PBE run on ZrTiN2 (P4/mmm), B substituting for N (next to 2 Ti and 4 Zr), 1 in 16 finished: a = 3.163 Å, unit-cell parameter c = 4.450 Å, mean dopant-site bond length (CN = 6) = 2.234 Å, ΔV_atom/V_atom = 1.205 %
optB88-vdW run on ordered Si₀.₅Ge₀.₃Sn₀.₂ (R3m, no. 160) finished: average DOS within approximately ±0.4 eV of the Fermi level = 0.050 states/eV per atom
r²SCAN run on ordered Hf₀.₅Ti₀.₅MoC₂(010) surface (C2/m, no. 12), 6.2 Å thin film (remark: doubtful: it includes the strain energy of another functional's geometry) finished: specific surface energy = 3.10 J m-2
r²SCAN+rVV10 run on IrRhAl₂ (P4/mmm, no. 123) finished: average DOS within approximately ±0.2 eV of the Fermi level = 0.254 states/eV per atom, mean carrier speed at the Fermi energy = 4.625 10⁵ m/s
SevenNet-l3i5 (machine-learned potential) run on ordered BeSiAs₁.₅P₀.₅ (Pm, no. 6) finished: Hill-averaged shear modulus G_H = 37.74 GPa, VRH-averaged elastic modulus E = 97.62 GPa, highest Gamma-point phonon wavenumber of the calculated cell = 556.5 cm^-1, BeSiP₂–BeSiAs₂ mixing energy (R3m endmembers as reference) = 10.56 meV/atom
GFN1-xTB (tight binding) run on In3AlN4 (Cm) finished: V/N = 16.0 A^3/atom
PBEsol run on CoPtNiAl₃(010) surface (Amm2, no. 38), 4.1 Å thin film finished: average DOS within approximately ±0.2 eV of the Fermi level = 0.733 states/eV per atom, maximum atom-resolved spin moment = 0.000 Bohr magnetons
r²SCAN run on NiAl₂(001) surface (Immm, no. 71), 12.0 Å thin film (remark: doubtful: it includes the strain energy of another functional's geometry) finished: specific surface energy = 1.83 J m-2
PBEsol run on Pd2Ni5 (C2/m) finished: a = 8.071 Å, b-axis lattice constant = 3.577 Å, unit-cell parameter c = 5.722 Å, ρ = 10.28 g/cc, mean nearest-neighbour distance = 2.518 Å, conventional unit-cell parameter β = 98.17 deg
r²SCAN run on SnGeSi₄O₁₂ (C2, no. 5) finished: electron band mass = 0.63 m0
LDA run on rhombohedral Bi2Te3 (R-3m), sheet, 1 layer finished: electron band mass = 0.09 m0
r²SCAN run on Ag4OF (P2/m) finished: V/N = 14.5 A^3/atom
LDA run on molybdenite (MoS₂) (P6₃/mmc, no. 194), neutral point defect S_Mo, S-rich environment, 24 atoms per supercell (remark: doubtful: it includes the strain energy of another functional's geometry) finished: defect formation energy = 2.47 eV
PBE run on TiMo₂(010) surface (Fmmm, no. 69), 6.9 Å thin film finished: specific surface energy = 2.50 J m-2
SevenNet-l3i5 (machine-learned potential) run on AgCuIn₄ (I422, no. 97), neutral point defect V_In, supercell size: 24 atoms, reference: pure elements finished: defect formation energy = 0.41 eV
PBE run on FeCo₂ (P3̄m1, no. 164) finished: V/N = 11.3 A^3/atom
PBEsol run on Sn₅Si (P3̄m1, no. 164), neutral point defect Si_Sn (site 2 of 5), supercell of 36 atoms finished: mean radial shift ⟨Δr⟩ of the defect's first neighbours (negative if inward) = -0.172 Å, largest displacement magnitude among host-lattice atoms = 0.201 Å
mBJ run on ordered Sn₀.₂₅Si₀.₇₅ (P3m1, no. 156) finished: calculated largest eigenvalue gap in the neighborhood of the Fermi level = 0.627 eV, calculated highest occupied to lowest unoccupied eigenvalue gap = 0.627 eV
PBE run on Li₄BaN₂(110) surface (I4₁/amd, no. 141), 4.1 Å thin film finished: electron affinity = 2.04 eV
optB88-vdW run on Ga₄P₃N (P4̄3m, no. 215) finished: V/N = 18.7 A^3/atom
LDA run on NaCu₂ (Fd3̄m, no. 227), neutral point defect V_Na, Cu-rich environment, 48 atoms per supercell (remark: doubtful: it includes the strain energy of another functional's geometry) finished: defect formation energy = 2.20 eV
MEAM (force field) run on MgAl₄(001) surface (C2/m, no. 12), 6.2 Å thin film finished: specific surface energy = 0.78 J m-2
vdW-DF-cx run on ordered TaAs₀.₅P₀.₅, (112̄0)-oriented film, t ≈ 10 Å, outermost As atoms replaced with Sb finished: electron affinity = 4.32 eV
PBE run on PtAl₂ (I4/mmm, no. 139), point defect Cu_Pt, doped at 1 in 8, biaxially strained by +1% in the (001) plane (remark: doubtful: it includes the strain energy of another functional's geometry) finished: substitution energy E_sub = 2.11 eV